DFT results

hexagonal close-packed nickel was studied in GGA-PBEsol (remark: doubtful), where its average vF equals 1.949 10⁵ m/s.
Within LDA (VWN)+SOC, tantalum diarsenide (TaAs2) [I4/mmm, no. 139] (remark: doubtful) is found to have an average vF of 8.644 10⁵ m/s.
CuSnO2 [P4mm, no. 99] (-2.4% biaxial strain in the (001) plane) was studied in rev-vdW-DF2, where its average vF equals 5.170 10⁵ m/s, its total energy per atom referenced to zero strain equals 11.98 meV per atom and its average in-plane stress (tensile positive) equals -5.360 GPa.
L10 NiCu [P4/mmm] was studied in GGA-PBEsol, where its average vF equals 2.835 10⁵ m/s.
LuPd2 [I4/mmm] was studied in WC (remark: doubtful), where its average vF equals 3.946 10⁵ m/s.
Within TPSS, BaPb [Cmcm, no. 63] (remark: doubtful) is found to have an average vF of 3.563 10⁵ m/s.
CuRu3 [R-3m, no. 166] was studied in GGA-PBE (remark: doubtful), where its average vF equals 4.978 10⁵ m/s.
Within GGA-PBE, InBiS2 [P-6m2] (at 1.5 GPa) is found to have an average vF of 3.889 10⁵ m/s.
EuGe2-type calcium disilicide was studied in GGA-PBE (remark: doubtful), where its average vF equals 6.350 10⁵ m/s.
Within GGA-PBE, LiPd2Cu [Fm-3m, no. 225] (on the lattice of LiPd2Ge) is found to have an average vF of 2.782 10⁵ m/s.
MoVN2 [P4/mmm, no. 123] was studied in r²SCAN, where its average vF equals 4.478 10⁵ m/s.
WNi [P4/mmm, no. 123] (-3.6% biaxial strain in the (001) plane) was studied in GGA-PBEsol, where its average vF equals 4.048 10⁵ m/s, its total energy per atom referenced to zero strain equals 41.94 meV per atom and its average in-plane stress (tensile positive) equals -14.93 GPa.